Computed values

surface-hydroxylated m-HfO2(-111) (2.3 OH_t and 2.3 OH_br per nm²), surface Hf atom (bonded to 6 O, and to S of the adsorbate; 1.6 Å below the adsorbate-free surface's top heavy atom) beside intact adsorbed COS, adsorption density 0.76 nm⁻² | PBEsol ΔSCF on r2SCAN+rVV10 geometries (remark: its lab check passed, but had no case like this; at best metastable, as a reacted form is lower; less sure for a transition metal in a compound) | Hf 4f7/2 BE shift from the substrate signal: 0.14 eV